Computed values

When Sn2Ge2SSe3 in I4/mmm, no. 139 (at 4 GPa) is calculated with GAM, the calculated band gap E_g is 0.00 eV. When Cs4TlSb3 in Pmm2, no. 25 is calculated with PET-MAD-S 1.6 (machine-learned potential), the ΔH_f is -0.54 eV per atom. When Cr3FeCo4 in I4/mmm, no. 139 is calculated with PET-OMat-S (machine-learned potential), the ΔH_f is 0.03 eV per atom. When Ca2Si3O8 in C2/m, no. 12 is calculated with HSE06+BSE, the RI at 589 nm (incl. excitons) is 1.832. When Sr2HfPtO6 in Fm-3m is calculated with mBJ, the E_onset (α = 10 μm⁻¹) is 4.593 eV, the optical reflectance for 589 nm light is 13.62 %, the n at 589 nm is 2.170, the k (589 nm) is 0.000, the n at 193 nm is 2.575 and the k (193 nm) is 1.119. When MgScAlTe4 in I-4, no. 82 (+1% uniaxial strain along [110], other dimensions held) is calculated with PBEsol (remark: doubtful), the reciprocal of the direction-averaged inverse hole effective mass is 0.961 mₑ. When Zn4SSe2Te in P-4m2 is calculated with r2SCAN, the volume is 23.3 Å³ per atom. We ran SevenNet-l3i5 (machine-learned potential) on Al2B3P4As in R3m, no. 160 and found that its c44 is 46.38 GPa, its Hill-averaged Poisson ratio is 0.276, its hardness (Vickers, empirical estimate) is 8.328 GPa, its polycrystalline P-wave velocity is 7.532 km/s, its polycrystalline transverse sound velocity is 4.190 km/s and its Debye characteristic temperature from elastic data is 562.3 K. We ran HSE06 on CaMnO2 in P4/mmm (spins 90° spiral) and found that its calculated band gap E_g is 0.00 eV. We ran PET-OMat-S (machine-learned potential) on Fe3As2O8 in P-1 (+1% biaxial strain in the (001) plane) and found that its volume is 13.5 Å³ per atom. When MgNbCo2 in Fm-3m, no. 225 is calculated with LDA, the magnetic moment per atom is 0.06 μB per atom. When Ir2AgCuAl2 in P4mm, no. 99 is calculated with LDA, the density of states within about 0.4 eV of the Fermi energy is 0.534 states/eV per atom.